At the r2SCAN meta-GGA level, an In atom (neighbours O at 2.11, 2.13, 2.19, 2.24 and 2.32 Å; nearest metal Zn at 3.11 Å; 4.28 Å from the defect) at an O vacancy (charge +1; the missing O was bonded to 1 In, 1 Ga and 1 Zn; nearest metals Ga at 1.7 Å, Zn at 2.1 Å, In at 2.4 Å, Zn at 3.0 Å and Ga at 3.5 Å) in a-InGaZnO$_4$ (remark: not checked against measurements; a learned potential made the glass; this method's Ga and In couplings were 30 to 70% too small in two measured radicals; the isotropic part lacks core polarization; this form is never the stable one in HSE06) shows a ¹¹⁵In hyperfine tensor average (A$_{xx}$ + A$_{yy}$ + A$_{zz}$)/3 of 74.2 MHz, a ¹¹⁵In HFCC (smallest-magnitude principal component) of 73.2 MHz, a principal value of A(¹¹⁵In) with the second-largest magnitude of 73.5 MHz and a ¹¹⁵In A-tensor principal value (largest by absolute value) of 76.0 MHz. According to r2SCAN with HSE06 band edges, substitutional Ce on the Si site (Ce$_{\mathrm{Si}}$) in α-quartz SiO$_2$ (remark: a charge may not be stable; the carriers may be the host's own; not checked against measurements) has a maximum stable charge state, q$_{max}$ of 2 e. According to harmonic transition-state theory on rev-vdW-DF2, the reaction Mo(cyclo[CCHCHCHCH])* → Mo* + cyclo[CCHCHCHCH]* on Mo(110) (remark: this method missed its lab check on barriers; the saddle has no imaginary mode on a rigid slab) has a log10(k$_1$/s⁻¹), forward step, T = 200 °C of 10.1, a log10(k$_1$/s⁻¹), forward step, T = 300 °C of 10.5, a log10(k$_1$/s⁻¹), forward step, T = 400 °C of 10.7 and a log10 k$_b$ (s⁻¹ per site, unit coverages) at 300 °C of 10.3. According to HSE06 on r2SCAN geometries, substitutional Sb on the N site at the (111) intrinsic stacking fault in cubic BN (No. 216) (q = 0) (remark: not checked against measurements) has an E$_{seg}$ at the site nearest the fault plane, negative for binding of -0.386 eV. At the r2SCAN on HSE06 geometries level, substitutional Cu on the Al site (Cu$_{\mathrm{Al}}$) in sapphire (Al$_2$O$_3$) (charge 0, spin 1, about C3 symmetry, nucleus: O with 3 Al at 1.86 to 1.97 Å and 1 Cu at 2.00 Å, 2.0 Å from the atom with the most spin, mean of 3 alike) (remark: in a test radical the isotropic part was over 25% off the all-electron value) shows a ¹⁷O hyperfine coupling (A$_{xx}$ + A$_{yy}$ + A$_{zz}$)/3 of -26.9 MHz and an A$_{dip}$(¹⁷O) (A∥ = A$_{iso}$ + 2A_dip) of -13.7 MHz. According to rev-vdW-DF2, loss of one H atom from adsorbed CH$_3$CH to the surface, forming CH$_2$CH* and H*, on Si-terminated CoSi$_2$(111) (remark: not checked against measurements) has a reaction energy with each species adsorbed separately of 0.00 eV. At the ωB97M-V/SMD//B3LYP-D4 level, H$_3$O⁺-mediated Si–N hydrolysis in the SiN_x cluster model Si(NH$_2$)$_2$(OH)-N(SiH$_3$)$_2$ in aqueous acid (3 extra explicit H2O, [etchant] = 1 M, associative pathway) (remark: this method missed its lab check; the change with temperature is unreliable; probably overstates the barrier, as another protonated group would leave first; ωB97M-V's Si-N barriers are far below those from measured etch rates) shows a Gibbs free energy of activation ΔG‡ at 80 °C for the greatest climb from the reactants or any previously reached minimum of 76.2 kJ/mol, a base-10 logarithm of the per-bond Eyring rate in s⁻¹ at 80 °C and an etchant concentration of 1 mol L⁻¹ of 1.6, a Gibbs free energy of activation ΔG‡ at 160 °C for the greatest climb from the reactants or any previously reached minimum of 80.4 kJ/mol and a base-10 logarithm of the per-bond Eyring rate in s⁻¹ at 160 °C and an etchant concentration of 1 mol L⁻¹ of 3.3. According to r2SCAN meta-GGA, a Ga atom (bonded to 4 O; 2.84 Å from the defect) at interstitial H (charge +1; as a hydroxyl; nearest metals Zn at 2.3 Å, Zn at 2.6 Å, In at 2.6 Å, In at 2.6 Å and Ga at 2.8 Å) in a-InGaZnO (In:Ga:Zn = 5:1:3) (remark: not checked against measurements; a learned potential made the glass; without the cell's charged background, about 0.2 eV higher per unit of positive charge; with the core hole its sign may differ) has an initial-state Ga 1s binding energy relative to the average for gallium in the defect-free film of -0.32 eV and a ΔE$_B$(Ga 1s, initial state) with respect to the same site in the defect-free cell of 0.10 eV.